Calculated properties

| Crystal | Symmetry | Functional | Remark | Result |
|---|---|---|---|---|
| RhGe4 | P3121 | hybrid DFT (HSE06) | doubtful: the average over energy may be far from the value at the Fermi level itself, and can even change the other way | N(E) within ~0.4 eV of E$_{F}$ 0.190 states/eV per atom |
| FeNb$_{2}$Se$_{6}$ | C2/m, no. 12 | rVV10 | - | volume 23 Å³/atom |
| ordered Ge$_{0.5}$Si$_{0.5}$O$_{2}$ | F-43m, no. 216 | DFT-PBEsol | without LO-TO splitting | top zone-centre optical mode 1140 cm⁻¹ |
| TaPd$_{4}$Au$_{3}$ | I4/mmm, no. 139 | DFT (r2SCAN) | - | mass per unit volume 15.38 g/cm^3; average nearest-neighbour interatomic distance 2.778 Å; lattice constant a 4.039 Å; unit-cell parameter c 15.85 Å; mean distance between the tantalum site and the 12 closest atoms 2.787 Å |